Computed values

BiSbSe3, sheet | HSE06@PBE (remark: doubtful) | ionization energy 6.0 eV
pyrophanite (MnTiO3) in R-3, -1.5% biaxial strain in the (0001) plane | rigid-ion Morse (force field) | energy relative to the unstrained cell 5.890 meV/atom | mean in-plane stress, positive in tension -5.712 GPa
HfTi3O8 in C222 | HSE06 | calculated band gap 3.8 eV
Mn2FeCo in P4/mmm, #123, ε_[001] = -1%, uniaxial | SCAN (remark: doubtful: it includes the strain energy of another functional's geometry) | energy relative to the unstrained cell 1.451 meV/atom